MgLa12Al3 (P4/mmm, #123), neutral Mg-on-La antisite defect (MgLa) (site 1 of 5), 32-atom supercell, referenced to the pure elements / r²SCAN+SOC (remark: doubtful: it includes the strain energy of another functional's geometry) / formation energy -0.16 eV
Zr2IrP (P21/m), (010) surface, 3.8 Å film / DFT-HSE06 / work function 3.62 eV
Pd3Ni4 (R3m, #160) / DFT-PBEsol / volume 12.4 Å³/atom
FrK2As (Fm-3m, #225) / DFT-HSE06 (remark: doubtful) / hole mass (harmonic mean over directions) 0.368 m_e